Computed values

compound & space group & method & remark & highest Γ-point phonon frequency [cm-1] \\
\hline
hafnium tantalum silicide HfTaSi & Fmmm & SevenNet-l3i5 (machine-learned potential) & without LO-TO splitting & 354 \\
cobalt palladium nickel silicide CoPdNiSi$_{6}$ & Imm2 & MACE-MPA-0 (machine-learned potential) & without LO-TO splitting & 355 \\
Hg$_{2}$AsI & R3m & LDA & without LO-TO splitting & 198 \\
W$_{3}$GeSi$_{5}$ & Fmm2 & PET-OMAD-S (machine-learned potential) & without LO-TO splitting & 413 \\
In$_{4}$Te$_{2}$SeS & Pm & MACE-MPA-0+D3(BJ) (machine-learned potential) & without LO-TO splitting & 255 \\
Zr3TiN2 & Amm2 & PBE & without LO-TO splitting & 540 \\
RuPdGeSi & P2$_{1}$ & PET-MAD-S 1.6 (machine-learned potential) & without LO-TO splitting & 322 \\
intermetallic CuAl$_{5}$ & Cmmm & EAM (force field) & without LO-TO splitting & 407 \\
Ge$_{5}$C$_{3}$ & Cm & PET-OMat-S (machine-learned potential) & without LO-TO splitting & 923 \\
intermetallic La$_{2}$MnGa$_{6}$ & Fm$\bar{3}$m & PBEsol & without LO-TO splitting & 242 \\
In$_{2}$GaTe$_{2}$Se & P3m1 & PET-OMAD-S (machine-learned potential) & without LO-TO splitting & 126 \\
CdZn$_{4}$STe$_{4}$ & Imm2 & PBE & without LO-TO splitting & 283 \\